| Compound | Method | Remark | Exchange rate per path with a surface atom at 25 °C [s⁻¹] | Exchange rate per path with a surface atom at 100 °C [s⁻¹] | Exchange rate per path with a surface atom at 250 °C [s⁻¹] | Exchange rate per path with a surface atom at 400 °C [s⁻¹] |
|---|---|---|---|---|---|---|
| single Mn atom adsorbed on the Au(111) surface at a biaxial tensile strain of 3% | transition-state theory on PBEsol with r2SCAN+rVV10's prefactor | not checked against measurements; the prefactor is assumed, and may be tenfold off | 670000 | 1.5e+07 | 4.9e+08 | 3.4e+09 |